r2SCAN+rVV10 predicts that In2PbNaBr6 in R3, No. 146 has a m* of holes parallel to the (001) plane of 0.74 mₑ and a c-axis hole mass m_h,c of 4.1 mₑ.

r²SCAN predicts that Tm4Si2O7S3 in I4_1/amd, No. 141 has a m* of holes parallel to the (001) plane of 1.5 mₑ and a c-axis hole mass m_h,c of 1.4 mₑ.

r2SCAN+rVV10 gives Rb2MnGeTe4 in I-42m a m* of holes parallel to the (001) plane of 1.8 mₑ and a c-axis hole mass m_h,c of 1.4 mₑ.

r2SCAN+U gives Ba2CmWO6 in C2/m, No. 12 a m_h* along b of 1.1 mₑ and a c-axis hole mass m_h,c of 1.3 mₑ.

r²SCAN predicts that RuRb3H7 in Fmm2, No. 42 has a m_h* along b of 24 mₑ.

r2SCAN+rVV10 gives BiTlP2Se6 in P2_1/c, No. 14 a hole effective mass at 17 degrees from the crystallographic c direction of 0.55 mₑ, a m_h* along b of 1.5 mₑ and a hole effective mass at 17° from the normal to the bc plane of 2.3 mₑ.

r2SCAN+rVV10 predicts that (H3O)(H2)Cl·2H2O in Cc, No. 9 has a m_h* along b of 13 mₑ, a m_h* normal to the bc plane of 17 mₑ and a c-axis hole mass m_h,c of 23 mₑ.

r2SCAN+rVV10 predicts that TlNF in P2_1/c, No. 14 has a m_h* along b of 1.9 mₑ, a c-axis hole mass m_h,c of 2.3 mₑ and a m_h* normal to the bc plane of 12 mₑ.

r²SCAN gives RbSbO2 in C2/c, No. 15 a hole effective mass at 6 degrees from the crystallographic c direction of 1.1 mₑ, a m_h* along b of 11 mₑ and a hole effective mass at 6° from the normal to the bc plane of 17 mₑ.

r²SCAN predicts that Ta2In3Cu3S8 in C2, No. 5 has a m_h* along b of 1.0 mₑ, an effective mass of holes along c* of 7.3 mₑ and a hole eff. mass (a direction) of 18 mₑ.

r2SCAN+U+rVV10 gives Fe3(O2)4(PO4)2 in P-1 a hole eff. mass (a direction) of 11 mₑ.

r²SCAN predicts that RaOHBr in Pnma, No. 62 has a m_h* along b of 1.5 mₑ, a c-axis hole mass m_h,c of 2.7 mₑ and a hole eff. mass (a direction) of 3.5 mₑ.

r2SCAN+U predicts that AlMnO3 in P-1, No. 2 has a m_h* at 11° from [1−11] of 1.6 mₑ, a m_h* at 17° from [10−1] of 5.5 mₑ and an effective hole mass along a direction 15 degrees from the crystallographic b axis of 9.2 mₑ.

r²SCAN gives SnCu2F8 in C2/m, No. 12 a c-axis hole mass m_h,c of 1.2 mₑ and a m_h* along b of 3.3 mₑ.

r2SCAN+rVV10 gives IrICl2 in P-1, No. 2 a hole mass 14° off the a-axis of 0.94 mₑ, a hole mass 7° off the (010) normal of 2.1 mₑ and a m_h* at 13° from [10−1] of 7.4 mₑ.

r2SCAN+rVV10 predicts that Tm2HoRb3S6 in C2/m, No. 12 has a m_h* along b of 0.63 mₑ, a hole eff. mass (a direction) of 0.63 mₑ and an effective mass of holes along c* of 4.7 mₑ.

r²SCAN predicts that Ta2Ag2SrO7 in Immm, No. 71 has a c-axis hole mass m_h,c of 1.7 mₑ, a m_h* along b of 1.9 mₑ and a hole eff. mass (a direction) of 3.7 mₑ.

r²SCAN gives CuPN2 in I-42d a m* of holes parallel to the (001) plane of 3.1 mₑ and a c-axis hole mass m_h,c of 6.0 mₑ.

r2SCAN+U gives TiSc2CoO6 in R3, No. 146 a m* of holes parallel to the (001) plane of 18 mₑ and a c-axis hole mass m_h,c of 28 mₑ.

r²SCAN predicts that Gd6CrSi2S14 in P1 has a hole mass 12° off the a-axis of 22 mₑ and a m_h* at 10° from [011] of 41 mₑ.

r2SCAN+rVV10 predicts that Pa2O2Se2S in R-3m, No. 166 has a m* of holes parallel to the (001) plane of 0.65 mₑ and a c-axis hole mass m_h,c of 2.0 mₑ.

r²SCAN predicts that TiZr2Pb3O9 in P3m1, No. 156 has a m* of holes parallel to the (001) plane of 0.76 mₑ and a c-axis hole mass m_h,c of 0.96 mₑ.

r2SCAN+rVV10 gives SnLa2I2 in P-3m1, No. 164 a m* of holes parallel to the (001) plane of 1.1 mₑ and a c-axis hole mass m_h,c of 16 mₑ.

r2SCAN+rVV10 predicts that PuPbK2Br8 in P2/m, No. 10 has a hole effective mass along [101] of 1.6 mₑ, a m_h* along b of 6.1 mₑ and a m_h* at 6° from [10−1] of 19 mₑ.

r2SCAN+rVV10 gives C18H20N4O8 in P-1, No. 2 a hole eff. mass (a direction) of 7.0 mₑ.

r²SCAN gives SnCa2S4 in Pbam, No. 55 a m_h* along b of 0.93 mₑ, a c-axis hole mass m_h,c of 1.6 mₑ and a hole eff. mass (a direction) of 2.7 mₑ.

r2SCAN+rVV10 gives NpCu2Rb2Te4 in C2/m, No. 12 a m_h* along b of 0.34 mₑ and a hole eff. mass (a direction) of 7.4 mₑ.

r2SCAN+rVV10 predicts that Tl2YScS4 in P2/m has an effective mass of holes along c* of 0.18 mₑ, a m_h* along b of 0.66 mₑ and a hole eff. mass (a direction) of 0.67 mₑ.

r²SCAN predicts that Sn2OBrF in Cmme has a hole eff. mass (a direction) of 0.65 mₑ, a c-axis hole mass m_h,c of 1.3 mₑ and a m_h* along b of 3.0 mₑ.

r²SCAN gives silver hexafluorotantalate in P-31c, No. 163 a m* of holes parallel to the (001) plane of 13 mₑ and a c-axis hole mass m_h,c of 6.5 mₑ.

r2SCAN+rVV10 predicts that CuNaRbBr4 in P-1, No. 2 has an effective hole mass along a direction 12 degrees from the crystallographic b axis of 5.2 mₑ, a m_h* at 11° from [11−1] of 22 mₑ and a m_h* at 19° from [1−11] of 35 mₑ.

r2SCAN+rVV10 gives PtKCsH2 in R3m, No. 160 a m* of holes parallel to the (001) plane of 33 mₑ.